DFT results

Within a learned potential, Na2AgPS4 (Pmn21) is found to have a relative energy of the lowest competing CSP structure (this crystal = 0, both MLIP-relaxed) of -27 meV atom⁻¹.